compound & symmetry & theory & remark & energy of mixing from In3Au2Sb5 and In3Au2P5 in the C2/m structure [meV/atom] \\
\hline
In$_3$Au$_2$Sb$_3$P$_2$ & C2/m & MACE-MPA-0 (machine-learned potential) & doubtful: the cell and its end members may not have kept one structure & -5.169 \\